Computed values

Calculations on neutral loss of CO on electron ionization of gaseous IrH(CO)<sub>2</sub> (products: IrH(CO)⁺ + CO + 2 e⁻) with r2SCAN-D4//ωB97X-D3(BJ) (remark: not checked against measurements) yield a reaction threshold energy from thermochemistry at 0 K of 10.75 eV.
Calculations on the gas-phase dissociative electron attachment e⁻ + Ga(SMe)3 → Ga(SMe)2⁻ + SMe with ωB97M-V//ωB97X-D3(BJ) (remark: not checked against measurements) yield a reaction threshold energy from thermochemistry at 0 K of 1.06 eV.
Calculations on the gas-phase dissociative electron attachment e⁻ + Sn(iPr)(NMe2)2 → Sn(NMe2)2 + iPr⁻ with B2GP-PLYP-D3(BJ)//ωB97X-D3(BJ) (remark: not checked against measurements) yield a reaction threshold energy from thermochemistry at 0 K of 0.93 eV.
With CCSD(T)//ωB97X-D3(BJ), we obtain for the electron-induced loss of a singly charged chlorine cation from gas-phase ScCl<sub>3</sub>(PH<sub>3</sub>) leaving neutral ScCl<sub>2</sub>(PH<sub>3</sub>) and 2 free electrons (remark: not checked against measurements) a reaction threshold energy from thermochemistry at 0 K of 18.41 eV.
Calculations on the gas-phase electron-impact dissociative ionization Se(NH<sub>2</sub>) + e⁻ → NH<sub>2</sub>⁺ + Se + 2e⁻ with CCSD(T)//ωB97X-D3(BJ) (remark: not checked against measurements) yield a reaction threshold energy from thermochemistry at 0 K of 13.77 eV.
Calculations on the gas-phase dissociative ionization e⁻ + SiF4(NHMe2) → SiF4 + HNMe2⁺ + 2 e⁻ with r2SCAN-D4//ωB97X-D3(BJ) (remark: not checked against measurements) yield a reaction threshold energy from thermochemistry at 0 K of 8.51 eV.
Calculations on the gas-phase dissociative ionization e⁻ + 4-NCC6H4NH2 → C7H5N2 (SMILES N#Cc1ccc([NH])cc1) + H⁺ + 2 e⁻ (parent molecule: 4-aminobenzonitrile) with r2SCAN-D4//ωB97X-D3(BJ) yield a reaction threshold energy from thermochemistry at 0 K of 17.42 eV.
With PBE0-D3(BJ)//ωB97X-D3(BJ), we obtain for the gas-phase dissociative electron attachment e⁻ + TaCl4(OMe) → TaCl3(OMe) + Cl⁻ (remark: not checked against measurements) a reaction threshold energy from thermochemistry at 0 K of 0.39 eV.
With B2GP-PLYP-D3(BJ)//ωB97X-D3(BJ), we obtain for Br⁻ formation from gaseous AlBrI by electron-induced ion-pair dissociation, leaving AlI⁺ (remark: not checked against measurements) a reaction threshold energy from thermochemistry at 0 K of 7.81 eV.
With B2GP-PLYP-D3(BJ)//ωB97X-D3(BJ), we obtain for the gas-phase dissociative ionization e⁻ + MoMeF4 → MoMeF3⁺ + F + 2 e⁻ (remark: not checked against measurements) a reaction threshold energy from thermochemistry at 0 K of 12.84 eV.
Calculations on the gas-phase dissociative electron attachment e⁻ + CuCp(PMe3) → Cu(PMe3) + Cp⁻ with PBE0-D3(BJ)//ωB97X-D3(BJ) (remark: not checked against measurements) yield a reaction threshold energy from thermochemistry at 0 K of 1.84 eV.
With B2GP-PLYP-D3(BJ)//ωB97X-D3(BJ), we obtain for the gas-phase dissociative electron attachment e⁻ + BMe2(O2CH) → BMe(O2CH) + CH3⁻ (remark: not checked against measurements) a reaction threshold energy from thermochemistry at 0 K of 3.41 eV.
With CCSD(T)//ωB97X-D3(BJ), we obtain for AsH(NH<sub>2</sub>)⁺ formation from gas-phase AsH<sub>2</sub>(NH<sub>2</sub>) (e⁻ + AsH<sub>2</sub>(NH<sub>2</sub>) → AsH(NH<sub>2</sub>)⁺ + H + 2e⁻) (remark: not checked against measurements) a reaction threshold energy from thermochemistry at 0 K of 10.24 eV.
With B2GP-PLYP-D3(BJ)//ωB97X-D3(BJ), we obtain for the gas-phase dissociative ionization e⁻ + SnMe(OH)2 → Sn(OH)2⁺ + CH3 + 2 e⁻ (remark: not checked against measurements) a reaction threshold energy from thermochemistry at 0 K of 10.18 eV.
Calculations on the gas-phase dissociative ionization e⁻ + CH2NMe2 → MeN=CH2 + CH3⁺ + 2 e⁻ (parent molecule: dimethylaminomethyl radical) with PBE0-D3(BJ)//ωB97X-D3(BJ) (remark: not checked against measurements) yield a reaction threshold energy from thermochemistry at 0 K of 11.00 eV.
With r2SCAN-D4//ωB97X-D3(BJ), we obtain for the gas-phase DEA reaction PtOF + e⁻ → PtO + F⁻ (remark: not checked against measurements; a ground state's spin is unsure) a reaction threshold energy from thermochemistry at 0 K of 0.62 eV.